Simulation summary

Ba2Sc2O5 (space group No. 123) by r²SCAN (remark: without LO-TO splitting) -> highest phonon wavenumber at q = 0 (without LO–TO splitting) 739 cm⁻¹
Ba4Cu2Sc2O9 (space group No. 69) by r²SCAN -> average self-force constant of Ba 100 N/m, average self-force constant of Cu 245 N/m, average self-force constant of Sc 245 N/m, average self-force constant of O 145 N/m
SrCF (space group No. 12), holes by r2SCAN with spin–orbit coupling (remark: The holes are so heavy that they may hop rather than move in bands, which the calculation assumes) -> thermoelectric power at room temperature and a carrier density of 1e+18 cm⁻³ 800 uV/K, thermoelectric power at room temperature and a carrier density of 1e+19 cm⁻³ 602 uV/K, thermoelectric power at room temperature and a carrier density of 1e+20 cm⁻³ 404 uV/K, thermoelectric power at room temperature and a carrier density of 1e+21 cm⁻³ 207 uV/K
K2Ni2(SO4)3 (space group No. 198) by r2SCAN+U (remark: without LO-TO splitting) -> highest phonon wavenumber at q = 0 (without LO–TO splitting) 1240 cm⁻¹
monazite-type bismuth phosphate (space group No. 14) by r²SCAN -> total (electronic + ionic) dielectric constant 47.2
LaTiSbO6 (space group No. 149) by r²SCAN -> largest electro-optic tensor element r_ij 3.82 pm/V, (n³r)_max 34.5 pm/V, maximum electro-optic figure of merit n³r/ε (ε along the field) 1.53 pm/V
GaCrF6 (space group No. 148), at 600 K by r2SCAN+U -> frequency at 50% cumulative lattice thermal conductivity 83 cm⁻¹, frequency at 90% cumulative lattice thermal conductivity 231 cm⁻¹
CaAl2Se2S2 (space group Cccm), at 300 K by r²SCAN -> 3rd-order/2nd-order force ratio in percent for thermal displacements with classical statistics 17, four-phonon percentage of the total scattering rate of heat-carrying phonons 13, percentage of κ_lat carried by phonon coherences 10
CaPdSeO6 (space group No. 149), at 600 K by r²SCAN -> frequency at 50% cumulative lattice thermal conductivity 98 cm⁻¹, frequency at 90% cumulative lattice thermal conductivity 212 cm⁻¹
Sr2Al2GeO7 (space group No. 4) by r²SCAN -> volume per atom 14.0 Å³/atom
brannerite-type cadmium metavanadate (space group No. 12), at 600 K by r²SCAN -> κ_L along a 1.8 W/(m K), κ_ph ∥ b 4.1 W/(m K), κ_lat (c axis) 1.9 W/(m K)
ZnInGaS4 (space group No. 82), at 600 K by r²SCAN -> median mean free path (MFP) of heat-conducting phonons 66 nm, median phonon group velocity (heat-carrying modes) 2.5 km s⁻¹, median lifetime of heat-carrying phonons 25 ps
SrGd2O4 (space group No. 227) by r²SCAN -> theoretical energy band gap 3.82 eV
BiFeO3 (space group C2/c) by r2SCAN+U -> average self-force constant of Bi 191 N/m, average self-force constant of Fe 222 N/m, average self-force constant of O 156 N/m
Sn3O4 (space group P42/mbc), at 600 K by r²SCAN -> κ_L along a 2.6 W/(m K), κ_ph ∥ b 2.6 W/(m K), κ_lat (c axis) 4.8 W/(m K)
lithium indium phosphate (space group No. 148) by HSE -> electronic part of the relative permittivity (ε_el) 2.58, optical index n 1.61, birefringence 0.011, reflectivity below the band gap 0.054, α_e 20.2 Å³ per formula unit
RbTmO2 (space group No. 166), Rb 3d5/2 core level by HSE -> BE relative to the VBM 107.13 eV
InMoF6 (space group R-3) by r2SCAN+U -> enthalpy of formation -2.81 eV atom⁻¹
MgP6N12H4 (space group No. 64) by HSE -> electronic part of the relative permittivity (ε_el) 3.71, optical index n 1.93, birefringence 0.072, reflectivity below the band gap 0.100, α_e 24.9 Å³ per formula unit
La2MnO2Se2 (space group No. 36) by r2SCAN and HSE06 (remark: signs depend on the cell's orientation) -> piezoelectric coefficient d15 0.2 pC/N, piezoelectric coefficient d24 1.5 pC/N, piezoelectric coefficient d31 -0.8 pC/N, piezoelectric coefficient d32 4.9 pC/N, piezoelectric coefficient d33 -8.6 pC/N
K2Cu2ThS4 (space group No. 12), at 300 K by r²SCAN -> frequency at 50% cumulative lattice thermal conductivity 42 cm⁻¹, frequency at 90% cumulative lattice thermal conductivity 83 cm⁻¹
B2 rhodium aluminide (space group No. 221) by r²SCAN -> absolute Raman scattering efficiency of the strongest line 0 ×10⁻⁹ per cm per sr, Raman efficiency summed over all modes 0 ×10⁻⁹ per cm per sr
LiInO2 (space group I41/amd) by HSE -> electronic part of the relative permittivity (ε_el) 3.79, optical index n 1.95, birefringence 0.001, reflectivity below the band gap 0.103, α_e 5.02 Å³ per formula unit
BiMnSe3 (space group No. 11), at 300 K by r2SCAN+rVV10 (remark: metallic, and in good metals electrons carry most of the heat; the lattice part leaves out scattering by electrons, so may be too high) -> κ_L along a 0.54 W/(m K), κ_ph ∥ b 0.95 W/(m K), κ_lat (c axis) 0.61 W/(m K)